{"compound": "perovskite-type Rh3LaB", "system": "external pressure of 4 GPa", "method": "PET-OMat-S (machine-learned potential)", "longitudinal speed of sound in a polycrystal [km/s]": 5.414, "transverse speed of sound in a polycrystal [km/s]": 2.854, "elastic Debye temperature [K]": 382.7}